Within HSE06, rhombohedral Ba3IrNaO6 in #167 is found to have a mean density of states in a window of roughly ±0.4 eV centred on E_F of 0.021 states/eV per atom, a degree of spin polarisation around E_F of -99.78 % and a maximum local spin moment of 1.051 μ_B.
Within MS0, tetragonal Ag2Cu3 in #139 is found to have a mean density of states in a window of roughly ±0.2 eV centred on E_F of 0.293 states/eV per atom.
Within r2SCANh, the neutral hydrogen vacancy in orthorhombic CsFH2Na2 in #71 (supercell of 30 atoms) is found to have a calculated largest energy gap near the Fermi level of 2.138 eV, a calculated energy gap between occupied and unoccupied states of 1.274 eV, a total magnetic moment per cell of 1 μ_B and a maximum local spin moment of 0.018 μ_B.
Within SevenNet-0 (machine-learned potential), orthorhombic AlCo8Ti3 in #47 is found to have a V/N of 11.9 Å^3/atom.
Within DD-RSH-CAM, B substituting for Al (site 3 of 3) in GaAl5P6 in P-4m2 (1 in 20) is found to have a calculated largest energy gap near the Fermi level of 2.311 eV and a calculated energy gap between occupied and unoccupied states of 2.311 eV.
Within vdW-DF3-opt2, the tetragonal CoPt4V5(110) surface in #123 (thickness t = 7.5 Å) (remark: doubtful: it includes the strain energy of another functional's geometry) is found to have an E_surf of 2.95 J m⁻².
Niobium replacing titanium in hexagonal Hf3Sb3Ti2 in #193 (with 12.5% niobium) was studied in r2SCAN, where its lattice constant a equals 8.228 Å, its length of lattice vector c equals 5.522 Å, its avg. dopant–NN distance (8 neighbors) equals 2.866 Å and its relative change in volume per atom equals 0.343 %.
hexagonal In2N2Sr in #194 was studied in HSE06, where its calculated direct gap E_g,dir equals 1.118 eV.
Within HSE06, the neutral tin vacancy (site 2 of 5) in monoclinic Ge3Si4Sn5 in #6 (24-site supercell, all Δμ = 0 relative to the elemental phases) (remark: doubtful: it includes the strain energy of another functional's geometry) is found to have a formation enthalpy of 2.14 eV.
The neutral zinc vacancy (site 2 of 3) in hexagonal AlZn7 in #187 (Zn-rich environment, 48 atoms per supercell) was studied in mBEEF (remark: doubtful: it includes the strain energy of another functional's geometry), where its formation enthalpy equals 0.24 eV.
Within HSE12s, a neutral Zn-on-Si antisite in SrCaZn2Si2 in P-3m1 (24-atom cell) is found to have a mean density of states in a window of roughly ±0.4 eV centred on E_F of 0.245 states/eV per atom.
Within PBEsol, orthorhombic Co3Nb in #69 is found to have a magnetization M of 0.48 μ_B/atom. When Co3Nb (C15, Fd-3m) is measured, the saturation moment per atom is 0.128 μB.
Within r2SCAN, the rhombohedral Fe4Ni3Pt(11-20) surface in #160 (thickness t = 3.8 Å) (remark: doubtful: the cells may differ in a second way, such as a distortion that only some of them made, so their differences needn't come from the stated change) is found to have a magnetization M of 1.88 μ_B/atom.
Within r2SCAN+SOC, gold replacing silver (13-fold site) in tetragonal Ag4CuIn in #123 (1 of 16 replaced) is found to have a mean density of states in a window of roughly ±0.4 eV centred on E_F of 0.287 states/eV per atom.
Within r2SCAN+D3(BJ), orthorhombic AgInS4Sb in #74 is found to have a V/N of 22.8 Å^3/atom.
Within HLE17, a neutral P vacancy (site 4 of 4) in InAl4P4Sb in R3m (40-atom cell) (remark: doubtful: the moment doesn't fit the electron count, so bands are partly filled on this k-mesh) is found to have a total magnetic moment per cell of 1.25 μ_B and a maximum local spin moment of 0.099 μ_B.